Simulation summary

hybrid DFT (HSE06) predicts that PbRuTeO6 (11-20) [P312] (film thickness 7.9 Å) has an ionization energy of 6.62 eV.
N12 predicts that Al substituting for Co (site 2 of 2) in Co2B2O5 [P-1] (1 in 8) has a net spin moment of the cell of 20 μB and a largest spin moment on one atom of 2.541 μB.
DFT (PBEsol) gives a neutral missing C atom (next to 6 V) in Zr3V2C5 [R-3m] (calculated in a cell of 40 atoms) a density of states within about 0.4 eV of the Fermi level of 0.336 states/eV per atom.
DFT (PBEsol) predicts that a neutral missing Al atom in SrAl2Te4 [I422] (calculated in a cell of 28 atoms) (remark: doubtful) has a net spin moment of the cell of 0.469 μB and a largest spin moment on one atom of 0.077 μB.
DFT (r2SCAN) gives a two-dimensional crystal of Bi3S4 [R-3m] (2-layer-thick film) a theoretical band gap of 0.00 eV.
r²SCAN+rVV10 gives a substitutional Cd impurity at the Hg site in CsNaHgS2 [Cmme] (1 out of 6) a theoretical widest gap near the Fermi level of 2.741 eV and a theoretical gap between filled and empty levels of 2.741 eV.
DFT (r2SCAN) predicts that MgAg2Cu (100) [I-4m2] (film thickness 3.9 Å) has a surface energy of 1.06 J/m2.
N12-SX predicts that LaTlSSe (11-20) [R3m] (film thickness 6.4 Å) has a theoretical band gap of 2.08 eV.
hybrid DFT (HSE06) gives Cs2RbFeF6 [Fm-3m] a net moment of 0.50 μB/atom.
r²SCAN+SOC predicts that a substitutional Cu impurity at the Te site (site 4 of 5) in In7Te10 [R32] (1 out of 20) (remark: doubtful: it includes the strain energy of another functional's geometry) has a substitution energy of 3.02 eV.
DFT (r2SCAN) predicts that GaAlPSb [Cm] has a hole mass (harmonic mean over directions) of 0.255 m_e.
PBEsol+SOC predicts that the (110) surface of Ti4CrPd3 [P4/mmm] (4.1 Å film) has a surface energy of 2.08 J/m2.
MS-PBEl gives YRhZn [P-62m] (remark: doubtful: it includes the strain energy of another functional's geometry) an energy of formation of -0.69 eV/atom.
DFT (LDA) gives a neutral missing Ag atom (site 2 of 7) in AuAg14Bi [Amm2] (32-atom host supercell, chemical potentials taken from the elemental phases) (remark: doubtful: it includes the strain energy of another functional's geometry) a defect formation energy of 1.63 eV.
MS-B86bl predicts that In substituting for Sn in Ca6Sn2NS [Fm-3m] (1 in 8) (remark: doubtful: it includes the strain energy of another functional's geometry) has a substitution energy of 0.91 eV.
DFT (PBEsol) predicts that InGa3N2As2 [Cm] has a lowest optical phonon at the zone centre (negative if imaginary) of 30.53 cm⁻¹.
DFT (r2SCAN) gives a substitutional Sc impurity at the Al site (6-fold site) in Pt2Al3 [P-3m1] (1 out of 18) a lattice constant a of 4.242 Å, a lattice constant c of 5.199 Å, a mean distance from the doped site to its 6 nearest neighbours of 2.664 Å and a change in volume per atom of 1.683 %.
DFT (LDA) gives neutral Ga on the P site (site 3 of 8) in ordered Ga0.75Al0.25P [P3m1] (calculated in a cell of 48 atoms) a largest spin moment on one atom of 0.000 μB.
DFT (PBEsol) predicts that Na2Cu2ZrS4 (001) [C2/m] (film thickness 13.0 Å) has a surface energy of 0.32 J/m2.
DFT (r2SCAN) gives neutral H in an interstitial position in Ru3Sn2S2 [R-3m] (calculated in a cell of 28 atoms) a largest shift of a host atom of 0.242 Å.
DFT (r2SCAN) predicts that a substitutional Hf impurity at the La site in LaRu2AlO6 [Pmn2_1] (1 out of 4) has a substitution energy of -0.73 eV.
DFT (r2SCAN) gives FeCo4Ir7 [P2/m] a density of states within about 0.4 eV of the Fermi level of 1.073 states/eV per atom, a spin polarisation near the Fermi level of -13.90 %, a shear modulus (Hill average) of 132.5 GPa, a Young's modulus (Hill average) of 342.9 GPa, a largest spin moment on one atom of 3.090 μB and an energy of mixing from Fe5Ir7 and Co5Ir7 in the Cmmm structure of -5.390 meV/atom.
DFT (PBEsol) predicts that a substitutional Ra impurity at the K site (site 2 of 2) in K2NaSbCl6 [R3] (1 out of 8) has a substitution energy of -0.34 eV.
hybrid DFT (HSE06) predicts that ordered Ba0.5Sr0.5F [R-3m] has a density of states within about 0.2 eV of the Fermi level of 0.191 states/eV per atom and a mean Fermi velocity of 3.110 10⁵ m/s.